First-principles data

Formula  System  Method  Remark  Result
the reaction cyclo[C(CH2CH3)CCHCHCH]* + O* → cyclo[C(CHCH3)CCHCHCH]* + OH* on Ru(10-15)  -  optB88-vdW//rev-vdW-DF2  not checked against measurements  ΔE of reaction with adsorbates at infinite separation 0.09 eV
the reaction SiF2(CH3)2* → SiF2CH3* + CH3* on Mo(110)  -  r2SCAN+rVV10//rev-vdW-DF2  not checked against measurements  ΔE of reaction with adsorbates at infinite separation -1.16 eV
α-cristobalite SiO2(101) with 4.9 Q3 silanols (single Si-OH) per nm²  reaction O-SiMe2(NMe2)* + O → O-SiMe(NMe2)(CH2)* + OH (hydrogen abstraction by a radical; following O-H* + SiMe2(NMe2)2 → O-SiMe2(NMe2)* + HNMe2; the grafted Si is bonded to one O of the surface), periodic surface cell, 1.63 nm²  RPBE//r2SCAN+rVV10  not checked against measurements  reaction energy with both reactants and products at infinite separation -0.05 eV; best-site reaction energy including product desorption, from separated reactants to separated products (best of the sites found) -0.17 eV